{"compound": "amorphous SiO2 with 4.1 F per nm²", "system": "etch step (*O)3SiF + H2O(g) → (*O)2SiF(OH) + *OH (H2O breaking the Si-O back bond), at the Si that starts bonded to F at 1.56, O at 1.61, O at 1.62 and O at 1.64 Å, whose 1.62 Å bond breaks, 1.45 nm² cell", "method": "rev-vdW-DF2//r²SCAN+rVV10", "remark": "r2SCAN+rVV10 missed its lab check on barriers; one patch of a glass that a learned potential made; one site of one small amorphous model; the surface is metastable, as it has a lower form", "activation energy from the adsorbed state [eV]": 1.10, "E(TS) − E(separated reactants) [eV]": 0.86, "backward activation energy E_a,b [eV]": 1.81, "E_a,overall (largest value of later-state energy minus earlier-state energy) [eV]": 1.10}
{"compound": "otherwise H-saturated Si(001)(2×1)", "system": "reaction Sb(CH3)3(g) → Sb(CH3)2* + CH3* (dissociative adsorption) at neighbouring atoms of two dimers in one row (bare Si and bare Si), slab model with a 2.36 nm² lateral cell", "method": "RPBE//r²SCAN+rVV10", "remark": "r2SCAN+rVV10 missed its lab check on barriers", "activation energy from the adsorbed state [eV]": 1.39, "apparent activation energy (TS relative to the separated reactants) [eV]": 0.70, "ΔE‡_rev [eV]": 2.85}
{"compound": "Ge(100)-2×1 with the dangling bond of every dimer atom saturated by one H", "system": "etch step (*Ge)2(*GeH)GeBr + HF(g) → (*Ge)2GeBrF + *GeH2 (HF breaking the Ge-Ge dimer bond), simulation box with 1.28 nm² in-plane area", "method": "HSE06-D3(BJ)//r²SCAN+rVV10", "remark": "r2SCAN+rVV10 missed its lab check on barriers", "activation energy from the adsorbed state [eV]": 1.66, "E(TS) − E(separated reactants) [eV]": 1.35, "backward activation energy E_a,b [eV]": 1.59}
{"compound": "hydroxylated α-Al2O3(0001), with 15.3 bridging OH per nm²", "system": "reaction O-Ta(NMe2)4* + H2O → O-Ta(NMe2)3(OH)* + HNMe2 (co-reactant's ligand exchange; following O-H* + Ta(NMe2)5 → O-Ta(NMe2)4* + HNMe2; the grafted Ta is bonded to one O of the surface), 1.37 nm² cell", "method": "rev-vdW-DF2//r²SCAN+rVV10", "remark": "r2SCAN+rVV10 missed its lab check on barriers; a higher saddle may lie on the way", "activation energy from the adsorbed state [eV]": 0.67, "ΔE‡ relative to separated reactants [eV]": 0.05, "ΔE‡_rev (adsorbed products → TS) [eV]": 1.24}
{"compound": "(0001) surface of β-Si₃N₄ terminated by F (6.0 nm⁻²) and NH (6.0 nm⁻²)", "system": "etch step (*N)2SiF2 + HCl(g) → (*N)SiClF2 + *NH (HCl breaking the Si-N back bond; once the site has reacted with 1 HF; the site also has a dative bond to *NH2), simulation box with 1.50 nm² in-plane area", "method": "RPBE//r²SCAN+rVV10", "remark": "r2SCAN+rVV10 missed its lab check on barriers", "activation energy from the adsorbed state [eV]": 2.90, "E(TS) − E(separated reactants) [eV]": 2.87}
{"compound": "SiCO glass without hydrogen (carbon content 9 at.%, represented by Si₄₂C₁₀O₆₄)", "system": "reaction Si-C + CH3OH → Si-OCH3 + H-C of one molecule with one Si-C bond, attack at Si with 2 O and 2 C nearest neighbors, breaking a typical 1.93 Å bond to C, which has 4 Si neighbors and bond angles of 109°, 113° and 117° with that bond", "method": "PBE0-D3(BJ) on r²SCAN+rVV10 geometries", "remark": "barely checked against measurements; the glass is a bond-switching model; other bonds change too; probably about 0.2 eV too low, to judge by coupled cluster on molecules; includes the molecule's move from another atom, where it may react more easily", "E_TS − E(lowest state of the molecule beside the bond) [eV]": 4.02}
{"compound": "fluorinated monoclinic HfO₂(-111) surface at a F coverage of 18.3 nm⁻²", "system": "ligand transfer F* + HBr → Br* + HF, which hands Br to a top Hf atom (originally bonded to 5 F and 3 O), periodic surface cell, 1.31 nm² in area", "method": "r²SCAN+rVV10", "remark": "this method missed its lab check on barriers; a higher saddle may lie on the way; a lower path may exist; a surface atom is also pulled from its site; the saddle covers only part of the step; the starting site has a lower form; the surface is metastable, as it has a lower form", "activation energy from the adsorbed state [eV]": 1.05, "energy of the transition state relative to the isolated reactants [eV]": 0.68}
{"compound": "AlN (0001) face covered with adsorbed hydrogen", "system": "reaction InCH3(g) + H* → InH(CH3)* (insertion in a surface bond) at a surface Al atom, 0.75 ML H coverage, 1.00 nm² surface cell", "method": "rev-vdW-DF2//r²SCAN+rVV10", "remark": "not checked against measurements; a lower path may exist", "activation energy from the adsorbed state [eV]": 1.64, "apparent activation energy (TS relative to the separated reactants) [eV]": -0.74}